Calculated properties

ordered Mg₀.₂Cd₀.₈Se [R3m], (112̄0) surface, film 6.5 angstroms in thickness by GGA-PBE → E_vac − E_CBM 4.08 eV
LaCr₂BO₆ [R32], neutral Cr antisite on the La site (Cr_{La}), 40-atom simulation cell by MS2 → M_tot per cell 2.999 μ_B, largest single-site spin moment (m_max) 2.694 μ_B
MgZr₂TiBi₂ [Immm], (100) surface, film 4.2 angstroms in thickness by GGA-PBE → vacuum work function 3.56 eV
Ba₂WTeO₈ [I4̄] by GGA-PBEsol → VRH shear modulus G 24.46 GPa, aggregate Young's modulus Y (VRH) 64.91 GPa, maximum zone-centre phonon frequency ω_max of the modelled cell 909.7 cm-1, mixing enthalpy with respect to I41/a BaWO₄ and I41/a BaTeO₄ 0.436 meV atom⁻¹, Voigt-Reuss-Hill Poisson ratio ν_VRH 0.327, longitudinal acoustic velocity (polycrystalline average) 3.989 km/s
β-Si₃N₄, neutral vacant Si site (Va_{Si}), supercell size: 28 atoms, chemical potential limit: N-rich by GGA-PBEsol → defect formation enthalpy ΔHf 8.96 eV
C [Fd-3m], (111) surface, 22.7 Å film, hydrogen-capped by GGA-PBE → centre-to-centre vertical distance between the film's highest and lowest atoms other than hydrogen 21.11 Å, shortest distance between non-H atoms 1.538 Å
ordered Sb₂S₁.₅Te₁.₅ [C2/m], (010) surface, film 8.2 angstroms in thickness by DFT-LDA → E_vac − E_CBM 4.30 eV
YAlSc₄N₆ [Cm] by r²SCAN → computed band gap 0.59 eV
WSeTe [P6₃mc], free-standing 2D crystal, 4L by r2SCAN+D3(BJ) (remark: doubtful) → E_vac − E_VBM 5.51 eV
Cd₈Zn₃HgS₂Se₁₀ [P1] by Stillinger-Weber (force field) → bulk modulus B 58 GPa
FeO [P4₂/mmc] by r²SCAN (remark: not the ground state; doubtful: it includes the strain energy of another functional's geometry) → formation energy per atom -1.07 eV per atom [measured: FeO (Fm-3m): formation enthalpy -272 kJ/mol, or -1.41 eV/atom]
WMo₂CrN₄ [P3̄m1], (112̄0) surface, film 4.2 angstroms in thickness by PET-OMat-S (machine-learned potential) → surface energy per unit area 2.12 J m-2